Calculated properties

| crystal | symmetry | system | functional | remark | result |
|---|---|---|---|---|---|
| Pca2_1 HfO₂ (010) slab in vacuum (6 cation layers) | - | polar axis ∥ c, 1 (3 O → 2 N)/26 Å² per face | LDA on r2SCAN+rVV10 geometries | not checked against measurements | surface energy (mean of both faces, relative to the crystal and free NH3 and H2O at 0 K) 5.3 J/m²; E_form referenced to monoclinic P21/c bulk and free molecular NH₃ and H₂O at 0 K 1488.9 meV per cation; relative energy of the parent bulk polymorph, referenced to bulk monoclinic P21/c 48.6 meV per cation; oxygen-to-nitrogen exchange reaction energy of the bare film with NH₃, evolving H₂O, per 3 O replaced by 2 N (negative when favoured) 5.141 eV; unsigned vacuum potential jump ΔV_vac between opposite faces 0.00 eV |
| fourth transition state in the aqueous cleavage of the Si-N bond of Si(NH2)2F-NHSiH3 (a cluster model of silicon nitride) by acid hydrolysis with H3O⁺ | - | 3 further explicit waters, etchant at 1 mol/L, associative path; at this point: Si-O forms | B3LYP-D4/C-PCM | - | r(Si–N_leaving) 1.714 Å; magnitude of the imaginary frequency ν‡ 35 cm-1; incipient Si–O bond length 3.000 Å; attack angle relative to the bond to the leaving group 171 deg |
| Σ19 (532)[-111] symmetric tilt grain boundary in diamond-cubic Si | - | - | r2SCAN | from thin grains and few k-points, so it can be tenths of an eV off | highest occupied state energy referenced to the bulk valence-band maximum -0.11 eV; lowest unoccupied level relative to the bulk CBM 0.19 eV |
| yttrium- and fluorine-doped HfO₂ in the nonpolar Pbcn o-phase (12.5% of cation sites and 6.25% of anion sites, respectively) | - | relaxed lattice parameters and positions (zero stress), one Hf₂₈Y₄O₆₀F₄ SQS, no configurational averaging | PBEsol | not checked against measurements | pseudocubic short-axis length 4.992 Å; pseudocubic lattice parameter bpc, with apc ≤ bpc ≤ cpc 5.206 Å; max(apc, bpc, cpc) 5.644 Å |
| amorphous InGaZnO4 with 6.9 OH per nm² | - | reaction O-SnMe(NMe2)2* + H2O → O-SnMe(NMe2)(OH)* + HNMe2 (co-reactant's ligand exchange; following O-H* + SnMe(NMe2)3 → O-SnMe(NMe2)2* + HNMe2; the grafted Sn is bonded to two O of the surface), 1.16 nm² cell | r2SCAN+rVV10 | not checked against measurements; one patch of a glass that a learned potential made | adsorption energy of the reactant before it reacts (negative values mean binding) -0.95 eV; ΔE_rxn from the separated reactants to the separated products -0.33 eV; reaction energy at the most stable site found, from separated reactants to separated products -0.51 eV; reaction energy excluding product desorption (separated reactants to adsorbed products) -0.91 eV; desorption energy of the volatile product 0.58 eV |
| rock-salt SrO | - | stress-free, space group Fm-3m | r2SCAN+rVV10 | not checked against measurements | shortest pseudocubic lattice constant 5.142 Å; middle pseudocubic lattice constant 5.142 Å; longest pseudocubic lattice constant 5.142 Å; cell volume divided by the number of formula units 33.99 Å^3; max. displacement from ideal site 0.00 Å |
| ZB gallium(III) arsenide | - | Ru substituting for Ga (RuGa), net magnetization 0 μB (q = +1), 1 μB (q = 0) | HISS | such values missed their lab check | Eem for electron capture at q = +1 (vertical, if radiative) 0.91 eV; vertical photoionization energy for electron emission from charge state 0 1.29 eV; vertical emission energy for radiative hole capture at charge state 0 0.42 eV; E_abs for hole photoemission to the valence band from q = +1 (vertical) 0.81 eV |
| gas-phase ion-pair formation e⁻ + AsCl2(SMe) → AsCl(SMe)⁺ + Cl⁻ + e⁻ | - | - | CCSD(T)//ωB97X-D3(BJ) | not checked against measurements | thermodynamic energy threshold E_thr at 0 K 7.21 eV |
| α-quartz silicon dioxide | P3₂21, no. 154 | F substituting for O (FO), ground-state configuration in each charge state | HSE06 | not checked against measurements | formation energy relative to the unstrained crystal at -1.5% hydrostatic volume strain, charge +1, Fermi energy at the valence band edge -9 meV; formation energy relative to the unstrained crystal at +1.5% hydrostatic volume strain, charge +1, Fermi energy at the valence band edge 12 meV; change in defect formation energy at -2% biaxial strain in the (001) plane for charge state +1, with the Fermi level at the VBM -36 meV; change in defect formation energy at +2% biaxial strain in the (001) plane for charge state +1, with the Fermi level at the VBM 52 meV; ΔE_form (-1% strain, uniaxial stress ∥ [100], q = +1, EF at VBM, most stable orientation) -15 meV; ΔE_form (+1% strain, uniaxial stress ∥ [100], q = +1, EF at VBM, most stable orientation) 17 meV |
| bare GaN(101̄0) surface | - | O atom (in Cl2MoO2; bonded to Mo) of reacted MoO2Cl2 (split into ClMoO2 (on Ga and N) and Cl (on Ga)), θ = 1.01 nm⁻² | HSE06 ΔSCF on r2SCAN+rVV10 geometries | not checked against measurements; other products may be lower; less sure, as electrons probably drifted into a level that the hole pulls down | O 1s XPS chemical shift referenced to the O atom bonded to Mo in the free MoO₂Cl₂ molecule -2.28 eV |
| the fourth transition state in the aqueous cleavage of the Si-N bond of Si(NH2)2F-NHSiH3 (a cluster model of silicon nitride) by water | - | 6 further explicit waters, in pure water, associative path; at this point: H transfer | B3LYP-D4/C-PCM | - | r(Si–N_leaving) 1.882 Å; magnitude of the imaginary frequency ν‡ 985 cm-1 |
| pristine (111) facet of Cu | - | ordered monolayer of the thiol C2H6S (R-SH → RS* + ½ H2, R = ethyl), 1-molecule cell, 4.55 molecules/nm² | r2SCAN+rVV10 on rev-vdW-DF2 geometries | not checked against measurements | work function of the surface without the monolayer 4.96 eV |
| B3-type GaN with cation-site occupancies of 16.7% Mg and 16.7% Si | - | relaxed lattice parameters and positions (zero stress), one Ga₃₂Mg₈Si₈N₄₈ SQS, no configurational averaging | PBEsol | not checked against measurements | lattice constant a 4.471 Å |
| N substituting for O at the 180° domain wall on (010) in ferroelectric orthorhombic (Pca2_1) Hf₀.₅Zr₀.₅O₂ | - | Pbca-like DW, reversed tetragonal mode, in-register polar layers, c-layered cations, q = -1, O site (CN = 4) at nonpolar parent position (0.25, 0.25, 0.25), ADW = 53 Å² per defect, DW motion via the through-cation-plane O path | PBEsol on r2SCAN+rVV10 geometries | not checked against measurements; uncorrected for its images' field, which can attract the wall | activation energy of the single wall step that crosses the defect, taken in the easier direction 0.749 eV; Ea for the wall step through the defect, harder direction 0.755 eV; highest overall energy barrier for domain-wall motion past the defect in the easier direction 0.815 eV; overall migration barrier of the domain wall past the defect in the harder direction 0.827 eV |
| surface reaction CCCHCHCC_ads → CCHCHCC_ads + C_ads over Mo(110) | - | - | harmonic transition-state theory on r2SCAN+rVV10//rev-vdW-DF2 | the same calculation in rev-vdW-DF2 missed its lab check on barriers | base-10 logarithm of the forward reaction rate constant in s⁻¹ at 200 °C 1.9; base-10 logarithm of the forward reaction rate constant in s⁻¹ at 300 °C 3.9; base-10 logarithm of the forward reaction rate constant in s⁻¹ at 400 °C 5.3; log10 of the reverse rate coefficient in s⁻¹ per surface site at 300 °C, for unit coverages of the reacting species 2.0 |
| amorphous gallium zinc oxide with an atomic Ga:Zn ratio of 1:1 | - | Ga atom (neighbours O at 1.88, 1.89, 1.95, 1.99 and 2.00 Å; nearest metal Ga at 3.11 Å; 5.58 Å from the defect) at an O vacancy holding one H (charge 0; as H on metal; the missing O was bonded to 2 Ga and 1 Zn; nearest metals Zn at 1.9 Å, Ga at 1.9 Å, Ga at 2.3 Å, Zn at 3.3 Å and Ga at 3.3 Å) | LAK on r2SCAN geometries | not checked against measurements; a learned potential made the glass; the isotropic part lacks core polarization; this form is never the stable one in HSE06 | ⁶⁹Ga Fermi-contact hyperfine constant -18.0 MHz; smallest-magnitude ⁶⁹Ga A-tensor principal value -17.6 MHz; gallium-69 principal hyperfine parameter A of intermediate magnitude -18.0 MHz; ⁶⁹Ga hyperfine principal value (largest in magnitude) -18.6 MHz |
| wurtzite-structured GaN(0001) thin film with boron-terminated ZrB₂(0001) top and bottom electrodes shorted together | - | 8 cation layers thick, AlB₂-type ZrB₂ strained to match the film, abrupt interfaces, single domain | RPBE on r2SCAN+rVV10 geometries | not checked against measurements; sensitive to the k-mesh; a band edge is near the Fermi level in r2SCAN+rVV10, so carriers may spill into the film | E⊥ in the film (normal to the film plane, negative if opposing P) 6.9 MV/cm |
| Mn replacing Al at the coincidence interface of NiAl(110) with O-terminated α-quartz SiO₂(0001) | - | substitutional on Al (0.9 Å from the interface plane, one solute per 1.74 nm²), 15:8 commensurate cells, misorientation 30°, SiO₂ strains 2.9% and 0.8% | r2SCAN | not checked against measurements; an idealized interface, with no sites tried inside the SiO2; the partner has distorted | E_seg vs. substitutional solute in bulk NiAl (E_seg < 0: segregation favored) -0.48 eV |
| hexagonal La2O3 | P-3m1 | N on O's site, charge -1, on the O site with 4 La at 2.37 to 2.45 Å, atom: O with 6 La at 2.65 to 2.81 Å and 1 N at 3.24 Å, 3.2 Å from the defect | r2SCAN ΔSCF | such values missed their lab check | O 1s binding energy shift with respect to the corresponding site in the pristine bulk -0.13 eV; ΔEB(O 1s) relative to the perfect-crystal O site average -0.39 eV; O 1s initial-state CLS vs. the equivalent site in defect-free bulk -0.13 eV; ΔEB(O 1s) due to final-state effects (vs. the same site in the pristine host) 0.00 eV |
| the reaction SiHOH* → OH* + SiH* on Ru(0001) | - | - | harmonic transition-state theory on r2SCAN+rVV10//rev-vdW-DF2 | the same calculation in rev-vdW-DF2 missed its lab check on barriers; a bond is so stretched that an adsorbate may be little more than its pieces; the barrier may be far too high, as the path may not begin at the reactant's lowest pose | base-10 logarithm of the forward reaction rate constant in s⁻¹ at 200 °C -3.9; base-10 logarithm of the forward reaction rate constant in s⁻¹ at 300 °C -1.1; base-10 logarithm of the forward reaction rate constant in s⁻¹ at 400 °C 0.8 |
| tantalum metal | Im3̄m, no. 229 | freestanding 1.87-nm-thick (110)-oriented thin film, 8 monolayers | r2SCAN | - | geometry-optimised interlayer separation (layers 1 and 2 from the top) 2.229 Å; geometry-optimised interlayer separation (layers 2 and 3 from the top) 2.340 Å; geometry-optimised interlayer separation (layers 3 and 4 from the top) 2.336 Å |
| alpha-moly disilicide | - | S substituting for Si (SSi) | RPBE | not checked against measurements | minimum principal component of the elastic dipole tensor (positive = expansive) -0.5 eV; intermediate eigenvalue of the elastic dipole tensor (positive for lattice expansion) 2.2 eV; largest principal value of the elastic dipole tensor (positive for lattice expansion) 2.2 eV |
| the reaction CH3CCH2* → CH2CCH2* + H* on Si-terminated tetragonal WSi2(112) | - | - | r2SCAN+rVV10//rev-vdW-DF2 | the same calculation in rev-vdW-DF2 missed its lab check | Ea from the adsorbed reactant 1.19 eV |
| In-Ga-Zn oxide (amorphous, 2:1:2 metal atomic ratio) | - | Ga atom (neighbours O at 1.83, 1.88 and 1.89 Å; nearest metal Zn at 2.84 Å; 1.58 Å from the defect) with the most spin in its sphere at an O vacancy (charge +1; the missing O was bonded to 1 In and 2 Ga; nearest metals Ga at 1.6 Å, Ga at 2.0 Å, In at 2.5 Å, Zn at 3.4 Å and Zn at 3.5 Å) | LAK on r2SCAN geometries | a learned potential made the glass; the structure isn't a minimum in HSE06; it may ionize in a larger cell; this form is never the stable one in HSE06 | atomic s spin population ρs in the PAW sphere 0.147 electrons; α minus β p-electron population in the atom's PAW sphere 0.129 electrons; d-projected spin population within the atomic PAW sphere -0.001 electrons |
| aqueous cleavage of the Sn-O bond of Sn(CH3)(OH)2-OSn(OH)2CH3 (a cluster model of a tin-oxo resist) by two HF | - | pathway via initial coordination of the entering group to the metal, an alternative to the lowest one located, 3 additional explicit waters, preassembled etchant at 1 mol/L | ωB97M-V/C-PCM//B3LYP-D4 | this method missed its lab check; rough, as a constrained structure stands in for a saddle; the metal has fewer neighbors than in many solids, so may react far more easily than its film; the metal may hold too few waters; ωB97M-V's barriers on metals are below measured ones; forms with a further bridge, which can be much lower, were left out | maximum Gibbs energy rise from the reactants or any minimum to a later transition state at 25 °C 59.1 kJ mol⁻¹ |
| gaseous Ta(OMe)5⁺ | - | doublet, cation of: pentamethoxotantalum | ωB97X-D3(BJ) | - | zero-point vibrational energy (ZPVE) 5.659 eV |
| otherwise H-covered 4H-SiC(000-1) with bilayer steps | - | reaction CH3* + H* → CH2* + H2(g) (elimination from an adsorbed fragment; the group's H leaves with the other site's H, and its C atom bonds to that site) at an atom of a step's edge and the lower terrace's nearest (Si-CH3 and C-H), 2.62 nm² cell | HSE06-D3(BJ)//r2SCAN+rVV10 | not checked against measurements | reaction energy with products at infinite separation 2.66 eV; reaction energy ΔE before by-product desorption, products adsorbed 2.59 eV; desorption energy of the volatile product 0.07 eV |
| tetragonal (P42/nmc) HfO2 with Al on 3.12% of the cation sites, Gd on 3.12% of the cation sites and compensating vacancies on 1.56% of the O sites | - | stress-free, one quasi-random Hf30AlGdO63 cell | LDA | not checked against measurements; the tetragonal cell is distorted, and is tetragonal only on average | mean high-frequency relative permittivity 5.07 |
| Sr–Ag pair (neutral atoms, isolated) | - | energies in the center-of-mass system, collision at zero impact parameter, lowest state found | scalar-relativistic ωB97M-V | not checked against measurements | r_min at 1 eV 2.213 Å; r_min at 3 eV 2.015 Å; r_min at 10 eV 1.726 Å; r_min at 30 eV 1.449 Å; r_min at 100 eV 1.157 Å; r_min at 300 eV 0.918 Å |
| AlH2(EtCp) adsorbed on Al/Ni-terminated NiAl(110) | - | - | rev-vdW-DF2 | this method missed its lab check on binding energies; some starts fell apart, so it may be short-lived | harmonic ΔG_ads at 200 °C, 10 Pa -0.93 eV; harmonic ΔG_ads at 300 °C, 10 Pa -0.65 eV; harmonic ΔG_ads at 400 °C, 10 Pa -0.39 eV |
| gas-phase dissociation AlMe3(NHMe2) → AlMe2(NHMe2) + CH3 | - | - | r2SCAN-D4//ωB97X-D3(BJ) | not checked against measurements | 0 K bond dissociation energy 3.38 eV |
| Sc(NCO)₂ + NCO dissociation channel of the isolated Sc(NCO)₃ molecule | - | - | ωB97M-V//ωB97X-D3(BJ) | not checked against measurements | 0 K bond dissociation energy 5.18 eV |